Calculated properties

Formula & Method & Shortest bond from adsorbate Al to surface Ti [Å] & Shortest bond from adsorbate Al to surface Al [Å] & Shortest bond from adsorbate N to surface Al [Å] & Al-C bond length within the adsorbate [Å] & Longest C-C bond length within the adsorbate [Å] & Al-N bond length within the adsorbate [Å] \\
\hline
Al(CH3CH(CH2)CH3)(N(CH3)2) adsorbed on Al-terminated Al3Ti(110) & rev-vdW-DF2 & 2.72 & 2.82 & 2.01 & 2.00 & 1.54 & 2.00 \\